Calculated properties

We ran r2SCAN+rVV10 on I2 O1 Ta1 (space group C2/m, monoclinic) and found that its energy of formation is -1.47 eV/atom.

Experiment gives BaO (Fm-3m) a formation enthalpy of -558 kJ/mol (298 K). When B8 barium oxide is calculated with HSE06, the energy of formation is -2.43 eV/atom.

We ran r2SCAN on In2 S3 Se1 Zn1 (space group P2_1/m, monoclinic) and found that its energy of formation is -0.81 eV/atom.

We ran r2SCAN on NbO2Br (space group Cmcm) and found that its energy of formation is -2.17 eV/atom.

We ran r2SCAN on PdGe2 (palladium germanide) (space group Cmce, orthorhombic) and found that its energy of formation is -0.14 eV/atom.

We ran PBEsol on LaPd7B2 (lanthanum palladium boride) (space group P-6m2, hexagonal) and found that its energy of formation is -0.27 eV/atom.

We ran r2SCAN on LiNbSi2O7·3H2O (space group P1) and found that its energy of formation is -2.03 eV/atom.

When intermetallic Rb2Pt (space group Fm-3m, cubic) is calculated with r2SCAN, the energy of formation is -0.02 eV/atom.

When intermetallic RuGaAl (space group I4mm, tetragonal) is calculated with r2SCAN, the energy of formation is -0.58 eV/atom.

We ran r2SCAN on LiRaF3 (lithium radium fluoride) (space group Pm-3m, cubic) and found that its energy of formation is -3.73 eV/atom.

We ran r2SCAN on CdInBr3 (cadmium indium bromide) (space group Pm-3m, cubic) and found that its energy of formation is -0.86 eV/atom.

When KAcSn2O6 (space group Cm) is calculated with r2SCAN, the energy of formation is -2.35 eV/atom.

We ran r2SCAN on Ti4NiH5 (titanium nickel hydride) (space group Imm2, orthorhombic) and found that its energy of formation is -0.46 eV/atom.

When DyBiO3 (dysprosium bismuth oxide) (space group R3c, rhombohedral) is calculated with r2SCAN, the energy of formation is -2.55 eV/atom.

In experiments on V2O5 (Pmmn), the formation enthalpy is -1559 kJ/mol (298 K). We ran r2SCAN+rVV10 on V2O5 (space group P4/n) and found that its energy of formation is -2.51 eV/atom.

When F4 K2 O1 Te1 (space group C2/c, monoclinic) is calculated with r2SCAN, the energy of formation is -2.46 eV/atom.

When Ba1 I1 N3 (space group I4/mmm, tetragonal) is calculated with r2SCAN, the energy of formation is -0.79 eV/atom.

We ran HSE06 on B1 N2 Na3 (space group I4/mmm, tetragonal) and found that its energy of formation is -0.44 eV/atom.

We ran PBE on CaTc2Ge2 (space group I4/mmm) and found that its energy of formation is -0.27 eV/atom.

We ran r2SCAN+rVV10 on intermetallic ZrIrSn (space group P-62m, hexagonal) and found that its energy of formation is -0.83 eV/atom.

When zircon erbium orthovanadate is calculated with r2SCAN, the energy of formation is -3.32 eV/atom.

We ran r2SCAN on Ti3Fe4Os2Si3 (titanium iron osmium silicide) (space group I4/mmm, tetragonal) and found that its energy of formation is -0.56 eV/atom.

When P2 S6 Sn1 (space group C2, monoclinic) is calculated with r2SCAN+rVV10, the energy of formation is -0.34 eV/atom.

We ran r2SCAN+rVV10 on Li2PbCl6 (lithium lead chloride) (space group R3, rhombohedral) and found that its energy of formation is -1.43 eV/atom.